Calculated properties

Calculations on the aqueous cleavage of the Si-O bond of Si(OH)3-OSi(OH)F2 (a cluster model of SiO2) by water (3 further explicit waters, in pure water, associative path) with r2SCAN-D4/SMD//B3LYP-D4 (remark: this method missed its lab check) yield a Gibbs energy barrier at 25 °C (largest rise from the reactants or any minimum reached first) of 64.7 kJ/mol and a log10 of the Eyring rate per bond in s⁻¹ (25 °C, in pure water) of 1.5.